{"formula": "amorphous InGaZnO4", "case": "Ga atom (neighbours O at 1.75, 1.76 and 1.79 Å; nearest metal Ga at 3.04 Å; 2.08 Å from the defect) at an O vacancy (charge +2; the missing O was bonded to 2 Ga and 1 Zn; nearest metals Zn at 1.9 Å, Ga at 2.1 Å, Ga at 2.7 Å, In at 3.6 Å and Ga at 3.8 Å)", "xc": "LAK on r2SCAN geometries", "remark": "such values missed their lab check; a learned potential made the glass; includes a lasting rearrangement of the glass", "⁷¹Ga C_Q [MHz]": 66.2, "EFG tensor asymmetry": 0.20}